Calculated properties

CH3OH on acac-precovered Rh(111) (1.9 acac/nm²), 1.57 nm² cell, acac: acetylacetonate
functional: rev-vdW-DF2
nearest-neighbour O_ads–Rh_surf distance: 2.23 Å
internal C-H bond length of the adsorbate: 1.10 Å
internal C-O bond length of the adsorbate: 1.44 Å
internal O-H bond length of the adsorbate: 1.00 Å